Calculated properties

vdW-DF3-opt1 predicts that Ta$_{2}$Ti$_{2}$CN (space group P$\bar{3}$m1) has an electronic density of states near the Fermi level (within about 0.2 eV) of 0.702 states/eV per atom.
optB88-vdW predicts that AgHTe (space group P2$_{1}$/m) (remark: without LO-TO splitting) has a highest-frequency Γ mode without LO–TO splitting of 1650 cm^-1.
r²SCAN predicts that RhNiP (space group P$\bar{6}$2m) has a V/N of 11.8 Å^3/atom.
PET-OMat-S (machine-learned potential) predicts that Rb$_{2}$YBiTe$_{4}$ (space group P2/m) has a bulk modulus K of 26 GPa.
HSE06 predicts that Li$_{3}$Zn (space group I4/mmm) (lattice fixed to that of Pd$_{3}$Zn) (remark: without LO-TO splitting) has a highest-frequency Γ mode without LO–TO splitting of 440 cm^-1.
PBEsol predicts that Zn2GeSiAs4 (space group I-42m) (remark: without LO-TO splitting) has a highest-frequency Γ mode without LO–TO splitting of 393 cm^-1.
HSE06 predicts that Co4Si (space group I4/m) has a ΔH$_{f}$ of -0.31 eV atom⁻¹.
MACE-MPA-0 (machine-learned potential) predicts that NaH$_{2}$I (space group Pmmn) has a lowest zone-center optical phonon frequency (negative if imaginary) of -265.2 cm^-1.